First-principles data

With vdW-DF, we obtain for LaScO3 in I4/mcm a formation energy from the elements of -3.77 eV atom⁻¹.